Calculated properties

InGaZnO4 (amorphous, low density, 5.24 g/cm³), hydroxyl's O at interstitial H (charge +1) by r2SCAN with half a core hole (remark: such values missed their lab check; a learned potential made the glass; some sites aren't minima in HSE06; some sites include a lasting rearrangement of the glass) → O K-edge absorption onset averaged over the 6 sites bonded to 2 In and 1 Zn (0.25 Mb threshold, 1 eV broadening, calibrated to the measured ZnO peak) 533.28 eV, O K-edge absorption onset averaged over the 5 sites bonded to 1 In and 1 Ga (0.25 Mb threshold, 1 eV broadening, calibrated to the measured ZnO peak) 533.80 eV, mean O K-edge NEXAFS onset of the 3 sites having 1 In, 1 Ga and 1 Zn as bonded neighbours (threshold of 0.25 Mb, spectra broadened by 1 eV and calibrated to the experimental peak of ZnO) 534.13 eV, mean O K-edge absorption onset over the 3 sites bonded to 3 Zn (cross-section threshold 0.25 Mb, 1 eV broadening, calibrated to the measured ZnO peak) 533.95 eV, centroid of the O K-edge X-ray absorption spectrum between 528 and 548 eV, broadened by 1 eV, aligned to the experimental peak of ZnO and averaged over 36 sites 540.06 eV
amorphous indium gallium zinc oxide with an atomic ratio of In:Ga:Zn = 1:4:1, O atom (of a hydroxyl; neighbours Ga at 2.01 Å (which has 5 O), Ga at 2.12 Å (6 O), In at 2.26 Å (5 O); H at 0.989 Å; 0.99 Å from the defect) at interstitial H (charge +1; as a hydroxyl; nearest metals Ga at 2.4 Å, Ga at 2.5 Å, Ga at 2.6 Å, Ga at 2.6 Å and In at 2.7 Å), convolved with a 1 eV broadening function, energies calibrated on the observed peak of ZnO by LAK with a full core hole on r2SCAN geometries (remark: such values missed their lab check; a learned potential made the glass) → O K-edge absorption onset at a cross section of 0.25 Mb 534.00 eV, centroid energy of the O K-edge absorption spectrum between 528 and 548 eV 539.79 eV, O K-edge NEXAFS peak position (1st of 3) 536.9 eV, energy of the 2nd of 3 maxima in the oxygen K-edge X-ray absorption spectrum 540.9 eV, position of the 3rd of 3 oxygen K-edge X-ray absorption peaks 543.2 eV